Simulation summary

r2SCAN+rVV10 run on Si(100)-(2×1):H,NH2 (one of each per dimer, NH2 at the same end of every dimer in a row), band of the twist of NH2 bonded to Hf and Si (one mode per cell) at the reacting site after the step N-H* + Hf(NEtMe)4 → N-Hf(NEtMe)3* + HNEtMe, 1.2 nm² cell (remark: the product may have lower forms) finished: share of the named motion in the band = 78 %
r2SCAN+rVV10 run on hydroxylated m-HfO2(001) (7.6 μ-OH per nm²), band of the antisymmetric Hf-O stretch of OH bonded to two Hf (mixed with the symmetric Hf-O stretch of OH bonded to two Hf; Hf-O stretch of OH bonded to two Hf; 2 modes per cell) at the reacting site after the step O-H* + O-HfCl3* → (O)2HfCl2* + HCl (earlier: HfCl4 binds at O-H and loses Cl as HCl; one surface proton had also moved), 1.1 nm² cell (remark: the product may have lower forms; less sure, as it couples to atoms that were held) finished: share of the named motion in the band = 45 %
r2SCAN+rVV10 run on hydroxylated α-cristobalite SiO2(101) (single silanols, 4.9 OH/nm²), band of the Hf-O stretch of OH bonded to Hf (the higher in wavenumber of 2 such; one mode per cell) at the reacting site after the step Hf-O-H* + SiCl4 → Hf-O-SiCl3* + HCl (earlier: HfCl4 binds at O-H and loses Cl as HCl, then H2O replaces the grafted group's Cl with OH, releasing HCl (three times)), 1.6 nm² cell (remark: the product may have lower forms) finished: share of the named motion in the band = 67 %
r2SCAN+rVV10 run on Mo(110) with O occupying threefold hollows at half-monolayer coverage, (2×1), band of the in-plane vibration of H bonded to three Mo (mixed with the up-and-down vibration of H bonded to three Mo; the higher in wavenumber of 2 such; 2 modes per cell) at the reacting site after the step H2 → H* + H* (H2 dissociates at a bond to H), 1.1 nm² cell (remark: the product may have lower forms) finished: share of the named motion in the band = 68 %
r2SCAN+rVV10 run on p(2×2)-O on Ru(0001) at a quarter monolayer in hcp hollows, band of the rock of CH3 bonded to Si (mixed with the antisymmetric Si-C stretch of CH3 bonded to Si; the 2nd highest in wavenumber of 3 such; 2 modes per cell) at the reacting site after the step SiMe3(NMe2) → SiMe3* + NMe2*, 1.0 nm² cell (remark: the product may have lower forms) finished: share of the named motion in the band = 57 %
r2SCAN+rVV10 run on Si0.5Ge0.5(100) with every dimer's Si capped by OH and its Ge by H, the OH groups on alternate sides of the row, band of the Si-O stretch of OH bonded to Si (mixed with the bend of OH bonded to Si; motion of the slab's own bonds; the lower in wavenumber of 2 such; 4 modes per cell), 1.2 nm² cell (remark: one random arrangement of the alloy) finished: share of the named motion in the band = 55 %
r2SCAN+rVV10 run on amorphous InGaZnO4 with 6.9 OH per nm², band of the rock of CH3 bonded to C (mixed with the rock of CH2 bonded to C and N; the higher in wavenumber of 2 such; one mode per cell) at the reacting site before the step O-H* + O-SiH2(NEt2)* → (O)2SiH2* + HNEt2 (earlier: SiH2(NEt2)2 binds at O-H and loses NEt2 as HNEt2), 1.2 nm² cell (remark: one small patch, and a learned potential made the glass) finished: share of the named motion in the band = 46 %
r2SCAN+rVV10 run on bare InP(110), band of the antisymmetric deformation of CH3 bonded to Si (mixed with the antisymmetric deformation of CH3 bonded to N; 7 modes per cell) at the reacting site after the step SiMe3(NMe2) → SiMe3* + NMe2*, 1.5 nm² cell (remark: the product may have lower forms) finished: share of the named motion in the band = 80 %
r2SCAN+rVV10 run on (0001) surface of β-Si3N4 bearing 6.0 NH2 and 6.0 NH per square nanometer, band of the rock of NH2 bonded to Hf and Si (one mode per cell) at the reacting site after the step N-HfCl3* + NH3 → N-HfCl2(NH2)* + HCl (earlier: HfCl4 binds at N-H and loses Cl as HCl), 1.5 nm² cell (remark: the product may have lower forms; less sure, as it couples to atoms that were held) finished: share of the named motion in the band = 25 %
r2SCAN+rVV10 run on adsorbate-free Ir(111), band of the wag of CH2 bonded to C and Ir (mixed with the rock of CH3 bonded to C; 2 modes per cell) at the reacting site after the step ZnEt* → Zn* + Et* (earlier: ZnEt2 dissociates at its bond to Et), 1.0 nm² cell (remark: noisy force constants; the product may have lower forms) finished: share of the named motion in the band = 60 %
r2SCAN+rVV10 run on bare W(110), band of the umbrella of CH3 bonded to C (mixed with the scissor of CH2 bonded to C and Ru; C-C stretch of CH2 bonded to C and Ru; the lower in wavenumber of 2 such; one mode per cell) at the reacting site after the step Ru(dmbd)(CO)3 → Ru(dmbd)(CO)2* + CO* (dmbd = 2,3-dimethylbutadiene), 1.1 nm² cell (remark: the product may have lower forms) finished: share of the named motion in the band = 36 %
r2SCAN+rVV10 run on clean rutile TiO2(110), band of the skeletal bend at Ti bonded to six O (mixed with the symmetric Hf-O stretch of O bonded to Hf and two Ti; one mode per cell) at the reacting site after the step HfCl4 → HfCl3* + Cl*, 1.1 nm² cell (remark: the product may have lower forms) finished: share of the named motion in the band = 40 %
r2SCAN+rVV10 run on α-Al2O3(0001) (hydroxylated, bridging OH: 15.3 nm⁻²), band of the bend of OH bonded to two Al (mixed with the bend of OH bonded to two Al and Hf; the lower in wavenumber of 2 such; one mode per cell) at the reacting site after the step O-H* + HfBr4 → O-HfBr3* + HBr, 1.4 nm² cell (remark: the product may have lower forms) finished: share of the named motion in the band = 63 %